Crystal, Symmetry, Case, Theory, Result
Hg2MgSSe2, P1, -, PBEsol, transverse elastic wave velocity in the polycrystal 1.506 km/s; elastic Debye temperature θ_D 169.3 K
Ti8Co6PdPt, P2/m, -, HSE06, magnetic moment per atom 0.39 μB per atom
Br4Cl4Cu2InTl3, Amm2, -, PET-OMAD-S (machine-learned potential), volume per atom 25.6 Å^3/atom
AgTe6Ti3(11-20) slab, R-3, 9.8 Å slab, GAM, density of electronic states g(E) within roughly 0.2 eV on either side of the Fermi level 0.552 states/eV per atom